Simulation summary

[HSEsol] KCu15Ga16Te32 in P1, no spin: V/N = 27.1 A^3/atom
[the study of a defect (r²SCAN+rVV10, against HSE06's band edges)] HgBe₂Te₃ in I4̄m2, hydrogen at an interstitial site: energy of formation of the defect with the Fermi energy at the gap centre, in the growth limit that favours it = 1.41 eV
[r²SCAN+rVV10] V2O5 in C2/m, (001) surface: semilocal ionisation potential IP = E_vac − E_V = 9.50 eV, electron affinity χ from a semilocal functional = 7.17 eV; vs experiment: V2O5 (Pmmn): electron affinity = 6.46 eV
[HSE06] MoTeS in Pnnm: computed energy gap = 1.07 eV
[r2SCAN] CoRu₃ in P6₃/mmc: formation enthalpy = 0.13 eV atom⁻¹
[PBEsol] Ca₅Y₄Ge₁₀ in Cmmm: formation enthalpy = -0.78 eV atom⁻¹
[r2SCAN] β-InGaO₃: formation enthalpy = -1.97 eV atom⁻¹
[r2SCAN] Nb₃Fe₃Si₂ in R3̄m: maximum atomic magnetic moment μ_max = 2.27 μ_B, saturation magnetization = 0.00 T, unsigned degree of spin polarisation at E_F = 0.00 %, lowest energy among non-FM spin configurations, referenced to FM = -43 meV per magnetic atom
[r²SCAN+rVV10] LiMg₃InO₅ in Cm: incompressibility = 153 GPa
[r2SCAN] Cs₃Ta₂As₄O₁₂Cl in P1̄: formation enthalpy = -2.10 eV atom⁻¹
[r2SCAN] zinc tin phosphide (ZnSnP₂) in Cm: density = 4.52 g/cm3, decomposition energy ΔE_d (compound minus competing phases) = 18 meV per atom, E_coh per atom = 3.13 eV atom⁻¹; vs experiment: ZnSnP2 (chalcopyrite, I-42d): density = 4.53 g/cm³ (from lattice constants)
[r2SCAN] YCu₂Al₃ in P6/mmm: density = 5.00 g/cm3, decomposition energy ΔE_d (compound minus competing phases) = -7 meV per atom, E_coh per atom = 4.26 eV atom⁻¹, density of states at the Fermi level = 0.25 per eV per atom
[r²SCAN+rVV10] hafnium tritelluride (HfTe₃) in P2₁/m, (001) surface: surface energy = 0.20 J m⁻²
[r2SCAN] Fe₆Co₅Si in Imm2: maximum atomic magnetic moment μ_max = 3.06 μ_B, saturation magnetization = 2.14 T, unsigned degree of spin polarisation at E_F = 61 %, lowest energy among non-FM spin configurations, referenced to FM = 185 meV per magnetic atom
[HSE06] LiVO₂(OH)₂ in P2₁: computed smallest direct gap = 5.42 eV
[r2SCAN] Cs₃La₄AgTe₈ in R3m: total magnetic moment per atom = 0.00 μB per atom